Simulation summary

Calculations on V on Si's site in 4H-SiC (space group P63mc) (4H polytype, quasi-cubic (k) Si site, charge +1) with r2SCAN yield a V–C distance to the 4 nearest C neighbors of 1.93 Å and a V–C stretching force constant for the 4 nearest C neighbors of 12.7 eV/Å².